zinc-blende InP (F-43m), interstitial P, charge 0, spin 1/2, about Cs symmetry, nucleus: P with 4 In at 2.55 to 2.58 Å, 3.4 Å from the atom with the most spin, mean of 2 alike
functional: HSE06
remark: the isotropic part lacks core polarization
smallest-magnitude principal value of the ³¹P hyperfine tensor: 74.1 MHz
intermediate-magnitude principal value of the ³¹P hyperfine tensor: 74.2 MHz
largest-magnitude principal value of the ³¹P hyperfine tensor: 94.2 MHz